Simulation summary

## LaB6 in Pm-3m, neutral La interstitial, 28-atom cell
PBE+D3(BJ) results
density of states within about 0.4 eV of the Fermi level: 0.188 states/eV per atom

## In8AgNi3 in P422, #89
PBEsol results
density of states within about 0.4 eV of the Fermi level: 0.503 states/eV per atom

## HfGa2-type Al2Ti, iron dopant on an aluminum site (Fe_Al) (next to 6 Al and 6 Ti), 1/16 substitution
LDA results
density of states within about 0.4 eV of the Fermi level: 0.527 states/eV per atom

## Nb3SeS5 in Cm, #8
rev-vdW-DF2 results
remark: doubtful
density of states within about 0.4 eV of the Fermi level: 0.703 states/eV per atom

## Ti4Si3Ge in P2/m, Al substituting for Si (site 2 of 3), under -1% of biaxial strain in the (001) plane (on the ordered crystal's own axes), 16.7% Al
PBEsol results
density of states within about 0.4 eV of the Fermi level: 0.642 states/eV per atom

## MnSb in P63/mmc, #194
PBE results
density of states within about 0.4 eV of the Fermi level: 0.797 states/eV per atom
spin polarisation near the Fermi level: -29.42 %
largest spin moment on one atom: 2.932 μB
experiment: ordered moment 3.3 μB (powder, for Mn, 293 K, form factor extrapolated to H = 0, neutron diffraction)

## rock-salt NbC, tin dopant on a niobium site (Sn_Nb), x_Sn = 25%
PBE results
density of states within about 0.4 eV of the Fermi level: 0.440 states/eV per atom

## ordered Sn0.2Ge0.2Si0.6 in R3m, #160, antimony dopant on a silicon site (Sb_Si) (site 2 of 6), 1/18 substitution
r2SCAN results
density of states within about 0.4 eV of the Fermi level: 0.128 states/eV per atom

## C15 V2Zr in Fd-3m, #227, hafnium dopant on a zirconium site (Hf_Zr), 1/8 substitution
r2SCAN results
density of states within about 0.4 eV of the Fermi level: 1.961 states/eV per atom

## body-centered cubic Nb
PBEsol results
remark: doubtful
density of states within about 0.4 eV of the Fermi level: 1.350 states/eV per atom

## MoTaN2 in P63/mmc, #194
r2SCAN results
density of states within about 0.4 eV of the Fermi level: 0.263 states/eV per atom

## ScInGa2Se6 in P-3m1, As substituting for Se (next to 3 Ga), 1 in 18
r2SCAN+SOC results
density of states within about 0.4 eV of the Fermi level: 0.254 states/eV per atom

## ordered Hf0.5Zr0.5N in P4/nmm, #129, tin dopant on a hafnium site (Sn_Hf) (site 1 of 2), x_Sn = 25%
PBE+SOC results
density of states within about 0.4 eV of the Fermi level: 0.276 states/eV per atom

## Fe2CoPt2Ni3 in C2/m
AM05 results
density of states within about 0.4 eV of the Fermi level: 0.953 states/eV per atom
spin polarisation near the Fermi level: -56.33 %
largest spin moment on one atom: 2.910 μB

## β-brass (CuZn) in Pm-3m, Li substituting for Zn, 6.25% Li
r2SCAN results
density of states within about 0.4 eV of the Fermi level: 0.249 states/eV per atom

## ordered Ba0.75Sr0.25Ag2As2 in I4/mmm, #139
PBE results
density of states within about 0.4 eV of the Fermi level: 0.340 states/eV per atom
energy of mixing from BaAg2As2 and SrAg2As2 in the I4/mmm structure: 1.492 meV/atom